| compound | system | functional | remark | result |
|---|---|---|---|---|
| cubic zinc monoselenide | C at the Se position, in the q = -2 charge state | DFT (r2SCAN) | - | off-center displacement of C 0.00 Å |
| diamond cubic elemental silicon | defect pair of Ge at a substitutional site and interstitial Cu, charge 0, spin 1/2, about C2v symmetry, nucleus: Si with 4 Si at 2.36 to 2.39 Å and 1 Cu at 2.71 Å, 2.71 Å from the atom with the most spin | hybrid DFT (HSE06) | probably depends on the cell's size; the isotropic part lacks core polarization | smallest-magnitude principal value of the ²⁹Si hyperfine tensor -24.9 MHz; ²⁹Si hyperfine parameter A_2 (principal values ordered by magnitude) -25.4 MHz; silicon-29 hyperfine interaction along the principal axis of strongest coupling -26.1 MHz |